Task: estimate the r²SCAN result for cubic Ti$_2$AlO$_4$ in Fd-3m.
Answer: ratio of the second-largest to the largest principal plasma energy 1, solar absorptivity of a planar surface 52 %, light transmittance τ$_v$ of a layer of thickness 10 nm under daylight illumination 79 %, quasi-static Q$_{LSPR}$ (−ε$_1$/ε$_2$) at 633 nm 1.01, R(633 nm) 55 % and imaginary part of the interband dielectric function averaged over 800–2500 nm 22.0